{"compound": "Cs2CdTiSe4", "space_group": "Imm2", "method": "r2SCAN with independent particles and HSE06's gap, at 589 nm", "birefringence at 589 nm, if that lies below the direct gap": 0.126, "refractive index at 589 nm, if that lies below the direct gap": 2.25}
{"compound": "Lu5YPd4", "space_group": "P4/mmm", "method": "r2SCAN meta-GGA", "highest vibration at Γ, without the longitudinal shift [cm⁻¹]": 139, "lowest optical vibration [cm⁻¹]": 31, "frequency of Y in step with its own copies [cm⁻¹]": 77}
{"compound": "ZnAu2Br3Cl", "space_group": "Ima2", "method": "r2SCAN+rVV10", "density [g/cm³]": 6.27, "energy above competing phases [meV/atom]": 105, "cohesive energy [eV/atom]": 2.63}
{"compound": "RbCdSb", "space_group": "P2_13", "method": "r2SCAN meta-GGA", "formation energy [eV per atom]": -0.46}